With DFT-r2SCAN, we obtain for La₂InSn₈ [P4/mmm, No. 123] an elastic constant C11 of 75.5 GPa, an elastic constant C12 of 42.8 GPa, an elastic constant C13 of 34.2 GPa, an elastic constant C33 of 67.9 GPa, an elastic constant C44 of 10.9 GPa and an elastic constant C66 of 36.0 GPa.
Calculations on Ti₂Se₉ [P1̄, No. 2] with r2SCAN+rVV10 yield an elastic constant C44 of 14.1 GPa, an elastic constant C55 of 11.0 GPa, an elastic constant C66 of 11.9 GPa, an elastic constant C14 of 4.1 GPa, an elastic constant C15 of 7.6 GPa and an elastic constant C16 of 5.9 GPa.
With DFT-r2SCAN, we obtain for Ba₂LaB₁₈ [P4/mmm, No. 123] an elastic constant C11 of 435 GPa, an elastic constant C12 of 25.6 GPa, an elastic constant C13 of 25.1 GPa, an elastic constant C33 of 430 GPa, an elastic constant C44 of 110 GPa and an elastic constant C66 of 112 GPa.
Calculations on Gd₄Ni₆Al₂₃ [C2/m, No. 12] with DFT-r2SCAN yield an elastic constant C44 of 89.7 GPa, an elastic constant C55 of 72.6 GPa, an elastic constant C66 of 82.5 GPa, an elastic constant C15 of -2.4 GPa, an elastic constant C25 of 2.3 GPa and an elastic constant C35 of 4.5 GPa.
With r2SCAN+U, we obtain for Mg₁₄CoVO₁₆ [Pmmm, No. 47] an elastic constant C44 of 143 GPa, an elastic constant C55 of 144 GPa and an elastic constant C66 of 142 GPa.
With DFT-r2SCAN, we obtain for ScAu4Zn3 [P4/mmm] an elastic constant C11 of 181 GPa, an elastic constant C12 of 75.4 GPa, an elastic constant C13 of 118 GPa, an elastic constant C33 of 136 GPa, an elastic constant C44 of 49.2 GPa and an elastic constant C66 of 10.9 GPa.
Calculations on Ba₆Pt₂As [C2/m, No. 12] with r2SCAN+rVV10 yield an elastic constant C46 of 3.5 GPa.
With DFT-r2SCAN, we obtain for Ca3ZnON2 [P4/mmm] an elastic constant C11 of 176 GPa, an elastic constant C12 of 39.3 GPa, an elastic constant C13 of 50.9 GPa, an elastic constant C33 of 238 GPa, an elastic constant C44 of 40.0 GPa and an elastic constant C66 of 64.5 GPa.